Simulation summary

Calculations on an ordered monolayer of the amine C6H7N (R-NH2 → RNH2*, R = phenyl) on pristine m-HfO2(-111) (molecules packed at 2.29 per nm², 1 to a cell) with r²SCAN+rVV10 on rev-vdW-DF2 geometries (remark: this kind of calculation missed its lab check; such changes were mostly too negative) yield a change in work function on coating (the step in the vacuum level, with no band bending) of -1.23 eV.
With BEEF-vdW on rev-vdW-DF2 geometries, we obtain for an ordered monolayer of the sulfonic acid C12H26O3S (R-SO3H → RSO3* + ½ H2, R = dodecyl) on unmodified copper (100) (molecules packed at 5.26 per nm², 2 to a cell) (remark: this kind of calculation missed its lab check; such changes were mostly too negative) a change in work function on coating of -1.30 eV.